Simulation summary

Within DFT (LDA), a sheet of indium iodide InI (uniaxial strain εyy = +0.5%, y in-plane and ⊥ shortest lattice vector) is found to have a theoretical Eg (direct) of 1.808 eV.

Within PBE+D3(BJ), HfZrS4 (space group P-3m1) (+0.8% biaxial strain in the (0001) plane) is found to have a theoretical Eg (direct) of 1.361 eV.